crystal	case	method	remark	charge state of lowest formation energy with EF at the silicon valence band edge [e]	stable charge state with the Fermi level at the conduction band minimum of Si [e]
SiO2 on Si(001) under 1.5% biaxial tension	Si dangling bond (backed by three Si, a model of the Pb1 centre) near the interface, 1.1 Å into the Si from interface 1	HISS	one site in one model; shallow levels aren't counted	1	0.00